DFT results

compound; system; functional; remark; oxygen-17 quadrupolar coupling C_Q [MHz]; asymmetry ηQ of the quadrupole coupling tensor
melt-quenched amorphous InGaZnO4 (quench rate 3 K/ps); O atom (bonded to 1 In and 2 Ga at 1.84 to 2.15 Å), sample 5, generated by quenching, no defect introduced; r²SCAN; "such values missed their lab check; a learned potential made the glass"; 1.98; 0.87